OsCuC5N6O in I4mm; PBEsol+DMFT; largest paramagnetic-state d-shell local moment at long times 0.742 μB; largest instantaneous d-shell magnetic moment 0.895 μB
Ba3FeNb2O9 in P-3m1; PBEsol+DMFT; largest paramagnetic-state d-shell local moment at long times 3.828 μB; largest instantaneous d-shell magnetic moment 3.858 μB